N on S's site in free-standing monolayer 1T-HfS2 was studied in dielectric-dependent range-separated hybrid r²SCAN (remark: a shallow level, mostly set by the cell's size; depends on the cell's size; such values missed their lab check), where its (-1/0) charge transition level above the VBM equals 0.65 eV, its (-1/0) charge transition level below the CBM equals 2.40 eV and its (0/-1) charge transition level relative to the vacuum level equals -6.84 eV.

Within DFT-HSE06, Os on Hf's site in monoclinic HfO2 (P21/c) (net spin 1 μB at charge -3 and 0 μB at charge -4, in a metastable form at charge -3) (remark: one charge is never the lowest (negative U)) is found to have a (-4/-3) charge transition level above the VBM of 4.31 eV and a (-4/-3) charge transition level below the CBM of 1.41 eV.

H at an interstitial site (Hᵢ) in germanium-I was studied in r²SCAN with HSE06 band edges (remark: an unsure finite-size correction; spin-orbit coupling matters here, and is left out; this method missed its lab check), where its (-1/+1) charge transition level above the VBM equals 0.42 eV and its (-1/+1) charge transition level below the CBM equals 0.34 eV.

Within dielectric-dependent range-separated hybrid r²SCAN, an adatom of Ti on free-standing monolayer PdSe2 (pentagonal) (remark: such values missed their lab check) is found to have a (0/+1) charge transition level above the VBM of 0.73 eV, a (0/+1) charge transition level below the CBM of 2.07 eV, a (+1/0) charge transition level relative to the vacuum level of -5.57 eV, a (-1/0) charge transition level above the VBM of 1.94 eV, a (-1/0) charge transition level below the CBM of 0.87 eV and a (0/-1) charge transition level relative to the vacuum level of -4.36 eV.

Ti on Zr's site in free-standing monolayer 1T-ZrS2 was studied in dielectric-dependent range-separated hybrid r²SCAN (remark: the defect holds the carrier little better than the perfect sheet does; no stable state was found at the charge between them; such values missed their lab check), where its (0/+2) charge transition level above the VBM equals 0.40 eV, its (0/+2) charge transition level below the CBM equals 2.46 eV and its (+2/0) charge transition level relative to the vacuum level equals -7.11 eV.

F replacing O (F_{O}) in C-type yttrium(III) oxide was studied in DD-RSH-CAM (remark: a lower state may be missing; the host's gap may be too wide; this method missed its lab check), where its (0/+1) charge transition level above the VBM equals 6.11 eV and its (0/+1) charge transition level below the CBM equals 0.97 eV.

Interstitial Mn in C (Fd-3m) was studied in DD-RSH-CAM (remark: a lower state may be missing; less sure for a partly filled d or f shell; this method missed its lab check), where its (0/+1) charge transition level above the VBM equals 2.07 eV, its (0/+1) charge transition level below the CBM equals 3.49 eV, its (-1/0) charge transition level above the VBM equals 3.47 eV and its (-1/0) charge transition level below the CBM equals 2.08 eV.

Within HISS, Cl at an interstitial site (Clᵢ) in diamond cubic elemental silicon (Fd3̄m) (net spin 0 μB at charge +1 and 1 μB at charge 0) (remark: depends on the cell's size; this method missed its lab check) is found to have a (0/+1) charge transition level above the VBM of 1.37 eV and a (0/+1) charge transition level below the CBM of 0.05 eV.